DFT results

## Ga4PAsSb2 (R3m)
PET-OMAD-S (machine-learned potential) results
lowest Γ-point phonon frequency excluding acoustic modes (imaginary reported as negative): 36.64 cm-1

## potassium aurate(III) (Cmcm, no. 63)
DFT-PBE results
cell length a: 4.516 Å
unit cell dimension b: 12.02 Å
c: 6.071 Å
volumetric mass density: 5.404 g/cm3
mean nearest-neighbour distance: 2.198 Å
shortest K nearest-neighbour distance: 2.715 Å
lab value: KAuO2 (Pmmm): density = 7.06 g/cm³ (X-ray powder diffraction)

## tetragonal RuTa
DFT-PBEsol results
remark: without LO-TO splitting
highest phonon wavenumber at q = 0 (without LO–TO splitting): 156 cm-1

## MgSnN2 (R3m)
DFT-PBE results
remark: without LO-TO splitting
highest phonon wavenumber at q = 0 (without LO–TO splitting): 643 cm-1